SrHf(PO₄)₂ (space group C2/m) by r2SCAN → electron density-of-states effective mass 2.3 m₀, effective density of states at the conduction band edge at 300 K 9e+19 per cm³, CB1–CB2 separation 0.37 eV, effective mass of holes 4.1 m₀, density of states effective mass of holes 8.0 m₀, effective DOS Nv (T = 300 K) 5.7e+20 per cm³
InU3O10 (space group P-1) by r2SCAN+U → electron density-of-states effective mass 34 m₀, effective density of states at the conduction band edge at 300 K 5.1e+21 per cm³, energy separation to the next conduction band of the same spin 0.00 eV, density of states effective mass of holes 26 m₀, effective DOS Nv (T = 300 K) 3.3e+21 per cm³, splitting between the top valence band and the next same-spin band 1.18 eV